Calculated properties

We ran r²SCAN on orthorhombic Pt2InGe (Pmmn) and found that its main component Vzz of the EFG tensor at In is 7.13 ×10²¹ V/m², its η of the EFG at In is 0.85, its In quadrupolar coupling magnitude is 133 MHz, its highest In NQR frequency is 20.8 MHz, its main component Vzz of the EFG tensor at Ge is -2.73 ×10²¹ V/m² and its η of the EFG at Ge is 0.21. We ran r2SCAN+rVV10 on monoclinic Rb2NaBiCl6 (P21/c) and found that its main component Vzz of the EFG tensor at Rb is -1.35 ×10²¹ V/m², its η of the EFG at Rb is 0.88, its Rb quadrupolar coupling magnitude is 4.36 MHz, its highest Rb NQR frequency is 2.45 MHz, its main component Vzz of the EFG tensor at Na is -0.119 ×10²¹ V/m² and its η of the EFG at Na is 0.91. When monoclinic CaInGa (C2/m) is calculated with r²SCAN, the main component Vzz of the EFG tensor at Ca is 0.59 ×10²¹ V/m², the η of the EFG at Ca is 0.08, the Ca quadrupolar coupling magnitude is 0.579 MHz, the highest Ca NQR frequency is 0.124 MHz, the main component Vzz of the EFG tensor at In is 6.03 ×10²¹ V/m² and the η of the EFG at In is 0.67. We ran r²SCAN on monoclinic Ti6FePd (C2/m) and found that its main component Vzz of the EFG tensor at Fe is 0.71 ×10²¹ V/m², its η of the EFG at Fe is 0.82, its main component Vzz of the EFG tensor at Pd is -2.84 ×10²¹ V/m², its η of the EFG at Pd is 0.77, its Pd quadrupolar coupling magnitude is 45.3 MHz and its highest Pd NQR frequency is 12.5 MHz. We ran r²SCAN on tetragonal TaZnGa2 (I-4m2) and found that its main component Vzz of the EFG tensor at Ta is -9.30 ×10²¹ V/m², its η of the EFG at Ta is 0.00, its Ta quadrupolar coupling magnitude is 713 MHz, its highest Ta NQR frequency is 153 MHz, its main component Vzz of the EFG tensor at Zn is -2.82 ×10²¹ V/m² and its η of the EFG at Zn is 0.00. When monoclinic CsAg2I2Br (P21/m) is calculated with r2SCAN+rVV10, the main component Vzz of the EFG tensor at Cs is 3.65 ×10²¹ V/m², the η of the EFG at Cs is 0.73, the Cs quadrupolar coupling magnitude is 0.302 MHz, the highest Cs NQR frequency is 0.061 MHz, the main component Vzz of the EFG tensor at Ag is 3.32 ×10²¹ V/m² and the η of the EFG at Ag is 0.71. When TiWTc (Cmcm) is calculated with r²SCAN, the main component Vzz of the EFG tensor at Tc is 2.07 ×10²¹ V/m², the η of the EFG at Tc is 0.84, the Tc quadrupolar coupling magnitude is 6.47 MHz and the highest Tc NQR frequency is 1.01 MHz. We ran r²SCAN on Cu2ZnSiTe2Se2 (Fmm2) and found that its main component Vzz of the EFG tensor at Se is 24.6 ×10²¹ V/m² and its η of the EFG at Se is 0.20. We ran r²SCAN on trigonal Cs2PtC2 (P-3m1) and found that its main component Vzz of the EFG tensor at Cs is 11.4 ×10²¹ V/m², its η of the EFG at Cs is 0.00, its Cs quadrupolar coupling magnitude is 0.948 MHz, its highest Cs NQR frequency is 0.203 MHz, its main component Vzz of the EFG tensor at C is -4.55 ×10²¹ V/m² and its η of the EFG at C is 0.00. We ran r²SCAN on orthorhombic BaYPd2In4 (Amm2) and found that its main component Vzz of the EFG tensor at Ba is -3.15 ×10²¹ V/m², its η of the EFG at Ba is 0.93, its Ba quadrupolar coupling magnitude is 18.0 MHz, its highest Ba NQR frequency is 10.2 MHz, its main component Vzz of the EFG tensor at Y is 8.34 ×10²¹ V/m² and its η of the EFG at Y is 0.71. When trigonal Sc2AgGa3 (P3m1) is calculated with r²SCAN, the main component Vzz of the EFG tensor at Ag is 4.79 ×10²¹ V/m² and the η of the EFG at Ag is 0.00. When rhombohedral TlAgCa2Cl6 (R3) is calculated with r2SCAN+rVV10, the main component Vzz of the EFG tensor at Tl is 10.2 ×10²¹ V/m², the η of the EFG at Tl is 0.00, the main component Vzz of the EFG tensor at Ag is 1.69 ×10²¹ V/m² and the η of the EFG at Ag is 0.00.